{"formula": "clean TiN(100) surface", "case": "benzotriazole adsorbed, A = 1.16 nm² per cell", "xc": "rev-vdW-DF2//r²SCAN+rVV10", "remark": "not checked against measurements", "molecular adsorption energy, E(surface + molecule) − E(surface) − E(molecule) [eV]": -1.30}
{"formula": "amorphous SiO2 with 4.1×10¹⁴ OH/cm²", "case": "reaction O-H* + SiMe3(OMe) → O-SiMe3* + MeOH (SiMe3(OMe) = methoxytrimethylsilane), A = 1.45 nm² per cell", "xc": "r²SCAN+rVV10", "remark": "one patch of a glass that a learned potential made; the slab has a lower form", "dTS(H–O) of the bond formed in the reaction [Å]": 0.98, "dTS(Si–O) of the bond formed in the reaction [Å]": 2.12, "O–H separation at the saddle point for the bond that breaks [Å]": 1.83, "Si–O separation at the saddle point for the bond that breaks [Å]": 1.86, "lower bound on the imaginary frequency along the reaction coordinate at the transition state [cm^-1]": 124, "ZPE correction to ETS (reference: separated reactants) [eV]": 0.10}
{"formula": "wet chemical oxidation of the Si-Si bond of Si(SiH3)F2-SiH3 (Si cluster model) with aqueous Br2", "case": "one-step oxidation pathway at c_etchant = 1 M, model with 3 additional explicit H₂O", "xc": "ωB97M-V/SMD//B3LYP-D4", "remark": "this method missed its lab check", "in vacuo electronic energy contribution to the free energy of activation at 25 °C [kJ mol⁻¹]": -17.7, "ΔΔG‡_solv (continuum model, 25 °C) [kJ mol⁻¹]": 31.8, "zero-point component ΔE_ZPE of the Gibbs activation energy at 25 °C [kJ mol⁻¹]": 5.8, "thermal enthalpy contribution to ΔG‡ at 25 °C [kJ mol⁻¹]": -1.6, "−TΔ‡S (25 °C) [kJ mol⁻¹]": 58.5}
{"formula": "two-atom system of uncharged As and Kr in free space", "case": "energy: CM frame, scattering: classical, potential: repulsive part, state: lowest found", "xc": "scalar-relativistic PBE0", "remark": "not checked against measurements", "σm at 100 eV [Å²]": 4.45, "σm at 300 eV [Å²]": 2.66, "σm at 1000 eV [Å²]": 1.43, "σm at 3000 eV [Å²]": 0.749}
{"formula": "the gas-phase insertion HfF4 + SiCl2 → Hf(SiCl2F)F3", "xc": "r²SCAN-D4 on a saddle from the learned potential OrbMol-v2", "remark": "not checked against measurements; DFT didn't confirm this saddle", "transition-state energy without ZPE or thermal corrections vs. the free reactants (singlet route, step 2 of 2) [kJ mol⁻¹]": -57.6}
{"formula": "pristine C54 TiSi2(001)", "case": "surface Si atom (bonded to Si and 4 Ti, and to Hf of the adsorbate; level with the adsorbate-free surface's top heavy atom; one of 2 alike) beside intact adsorbed HfI4, coverage 0.64 × 10¹⁴ cm⁻²", "xc": "r²SCAN on r²SCAN+rVV10 geometries", "remark": "the thin slab distorts; the surface is metastable, as it has a lower form", "Bader atomic charge q(Si) in the electronic ground state [e]": -0.67, "Bader charge of Si with the core hole (hole charge included) [e]": -1.18}
{"formula": "Zr(NEtMe)4 adsorbed on amorphous Al2O3 with 7.2 OH per nm²", "case": "coverage 0.45 per nm², intact", "xc": "r²SCAN+rVV10", "remark": "not checked against measurements; one small patch, and a learned potential made the glass; the surface is metastable, as it has a lower form; at best metastable, as a reacted form is lower in r2SCAN+rVV10; a bond of the surface opens", "ΔE_ads (negative means binding) [eV]": -1.91}
{"formula": "ethylenediamine-promoted aqueous Si-Si hydrolysis in SiH(SiH3)2-SiH3 (Si cluster model)", "case": "with 3 extra explicit water molecules and 1 M etchant, via an associative route", "xc": "ωB97M-V/C-PCM//B3LYP-D4", "remark": "this method missed its lab check", "maximum Gibbs energy rise from the reactants or any minimum to a later transition state at 25 °C [kJ mol⁻¹]": 82.4, "log10(k_Eyring/s⁻¹) per bond at 25 °C with 1 mol/L etchant": -1.6}
{"formula": "body-centered cubic tungsten", "case": "Mo at a substitutional site (Mo_W)", "xc": "RPBE", "remark": "the same calculation in PBEsol missed its lab check", "triply degenerate eigenvalue of the elastic dipole tensor (> 0 for dilatation of the crystal) [eV]": -0.6}
{"formula": "zinc-blende BP", "sg": "F-43m", "case": "Co on B's site, charge +1, 1 unpaired electron, no free-carrier scattering, 1e20 defects/cm³, 300 K, relaxation-time approximation", "xc": "r²SCAN + T-matrix and Boltzmann transport", "remark": "this method missed its lab check on dopants that give free carriers; leaves out scattering by the defect's spin or reorientation; rough, as its spin state depends on the k-points", "upper cutoff frequency for 50% of the cumulative phonon thermal conductivity [THz]": 7.0, "MFP below which phonons contribute 50% of the lattice thermal conductivity [nm]": 50}
{"formula": "hydrolytic Si–N scission by the acid H3O⁺(aq) in a Si(OH)3-NH2 cluster representing silicon nitride", "case": "plus 6 explicit H2O, etchant conc. 1 M, proceeding associatively on a path other than the lowest found", "xc": "ωB97M-V/SMD//B3LYP-D4", "remark": "this method missed its lab check; ωB97M-V's Si-N barriers are far below those from measured etch rates", "maximum Gibbs energy rise from the reactants or any minimum to a later transition state at 25 °C [kJ mol⁻¹]": 32.5}
{"formula": "layered hexagonal (held flat) GaN with La on 16.7% of the cation sites", "case": "clamped to the wurtzite phase's (0001) plane at +3% biaxial strain, one quasi-random Ga40La8N48 cell", "xc": "HSE06 on r²SCAN+rVV10 geometries", "remark": "not checked against measurements", "ΔE relative to the wurtzite film [meV per formula unit]": 365.0}
{"formula": "dissociation of adsorbed CHCH2OH into adsorbed CCH2OH and H on Co(0001)", "xc": "optB88-vdW//rev-vdW-DF2", "remark": "the same calculation in rev-vdW-DF2 missed its lab check", "energy barrier for the surface reaction from the adsorbed initial state [eV]": 0.27}
{"formula": "two-atom system of uncharged Rh and Hg in free space", "case": "state: lowest found, energy reference: free atoms", "xc": "scalar-relativistic ωB97M-V", "remark": "not checked against measurements", "pair interaction energy at an interatomic distance of 0.4 Å [eV]": 8072.3, "pair interaction energy at an interatomic distance of 0.45 Å [eV]": 5619.3, "pair interaction energy at an interatomic distance of 0.5 Å [eV]": 4025.2, "pair interaction energy at an interatomic distance of 0.6 Å [eV]": 2218.1, "pair interaction energy at an interatomic distance of 0.7 Å [eV]": 1280.3, "pair interaction energy at an interatomic distance of 0.8 Å [eV]": 751.7}
{"formula": "4H-SiC", "sg": "P63mc", "case": "Ge on Si's site next to interstitial H, 4H polytype, charge 0, spin 1/2, on the quasi-cubic site of Si, about Cs symmetry, nucleus: C with 4 Si at 1.89 to 1.91 Å and 1 H at 2.09 Å, 2.09 Å from the atom with the most spin", "xc": "r²SCAN on HSE06 geometries", "remark": "this charge is never the stable one; in a test radical the isotropic part was over 25% off the all-electron value", "¹³C Fermi contact term a [MHz]": 22.8, "¹³C anisotropic hyperfine parameter b (A∥ = a + 2b) [MHz]": 4.98}
{"formula": "Pd (palladium)", "sg": "Fm-3m, #225", "case": "C in an interstitial position (C_i), CH4 and H2 partial pressures of 1 bar each, compound formation neglected", "xc": "RPBE on rescaled r²SCAN geometries", "remark": "the same calculation in r2SCAN missed its lab check on heats of solution; run without spin, though r2SCAN would give the crystal moments; beyond the dilute limit, so only a formal value", "common logarithm of the equilibrium C-to-host atom ratio in solid solution at 800 °C": -1.2}
{"formula": "O vacancy near the interface of SiO2 on the ±c polar faces of 4H-SiC", "case": "3.1 Å into the amorphous SiO2 from interface 1, the Si face, (0001), of 4H-SiC against SiO2, total charge 0, reaction: Si-Si + H2 → Si-H + H-Si", "xc": "HISS", "remark": "one path at one site in one model; not checked against measurements", "initial-state energy relative to the isolated neutral site and gas-phase H2 [eV]": 0.64, "transition-state energy relative to the isolated neutral site and gas-phase H2 [eV]": 2.56, "final-state energy on the reaction path, measured from the unreacted neutral site and isolated H2 [eV]": -0.25}
{"formula": "H dissociation step SiHN(C(CH3)(NCH(CH3)2))(CH(CH3)2)(ad) → SiN(C(CH3)(NCH(CH3)2))(CH(CH3)2)(ad) + H(ad) on the Ni/Si-terminated NiSi(111) slab", "xc": "rev-vdW-DF2", "remark": "this method missed its lab check; the surface itself rearranges", "energy barrier for the surface reaction from the adsorbed initial state [eV]": 0.05}
{"formula": "β-Ga2O3 (C2/m) with Cl on 5.56% of the O sites (3.2×10²¹ cm⁻³)", "case": "periodic array of neutral dopants, site beside 3 Ga (1 of them tetrahedral), at the undoped r2SCAN lattice, no spin-orbit coupling", "xc": "LAK on r²SCAN geometries", "remark": "not checked against measurements", "Ω_cell × rms electron–dopant matrix element Mkk′ for k and k′ 0.87 Å⁻¹ apart at 1.74 eV from the band edge [eV Å³]": 27}
{"formula": "reaction H2* → 2 H* on Ru/Si-terminated CsCl-type RuSi(110)", "xc": "rev-vdW-DF2", "remark": "this method missed its lab check", "energy barrier for the surface reaction from the adsorbed initial state [eV]": 0.09, "apparent activation energy relative to the gas-phase reactant [eV]": -0.25}
{"formula": "otherwise hydrogen-terminated Si(110) surface", "case": "band of the Si-H stretch of SiH bonded to three Si (mixed with the Ge-H stretch of GeH3 bonded to Si; 2 modes per cell) at the reacting site before the step GeH3* → GeH* + H2(g) (at two bonded surface atoms (Si-GeH3 and Si-H)), in-plane cell area of 1.3 nm²", "xc": "DFT (PBEsol)", "remark": "not checked against measurements; rough, from few k-points", "in-plane infrared intensity Ix + Iy per cell [km/mol]": 370}
{"formula": "gas-phase dissociative electron attachment e⁻ + Se(OH)(OiPr) → Se(OiPr)⁻ + OH", "xc": "CCSD(T)//ωB97X-D3(BJ)", "remark": "not checked against measurements", "reaction threshold energy from thermochemistry at 0 K [eV]": 1.03}
{"formula": "surface reaction CH3CH(CH3)NC(CH3)N_ads → CH3C(CH3)NC(CH3)N_ads + H_ads on CoSi(100), Co/Si termination", "xc": "harmonic transition-state theory on r²SCAN+rVV10//rev-vdW-DF2", "remark": "the same calculation in rev-vdW-DF2 missed its lab check on barriers; the energy of spin polarization is rev-vdW-DF2's; the slab's lower magnetic state isn't used", "log10 of the forward rate constant in s⁻¹ at 200 °C": 5.1, "log10 of the forward rate constant in s⁻¹ at 300 °C": 6.6, "log10 of the forward rate constant in s⁻¹ at 400 °C": 7.7, "log₁₀(k_−1/s⁻¹), reverse step, per site with θ = 1 for each reacting adsorbate, T = 300 °C": 9.5}
{"formula": "Ga2Se3 monolayer (α-In2Se3 prototype)", "case": "at -2% biaxial strain, uniform polarization reversal at fixed lattice, starting with the fourfold metal below and sixfold above, s is the path length over all atoms", "xc": "r²SCAN+rVV10", "remark": "not checked against measurements", "height of the middle anion above the metals' mean at s = 0.32 Å [Å]": 0.34, "height of the middle anion above the metals' mean at s = 0.63 Å [Å]": 0.31, "height of the middle anion above the metals' mean at s = 0.95 Å [Å]": 0.27, "height of the middle anion above the metals' mean at s = 1.23 Å [Å]": 0.21, "height of the middle anion above the metals' mean at s = 1.51 Å [Å]": 0.15, "height of the middle anion above the metals' mean at s = 1.9 Å [Å]": 0.06}